With r²SCAN, we obtain for the neutral B interstitial in tetragonal La$_{3}$W$_{2}$N$_{6}$ [I4/mmm, tetragonal] (33-atom host supercell) a density of states within about 0.4 eV of the Fermi level of 0.253 states/eV per atom.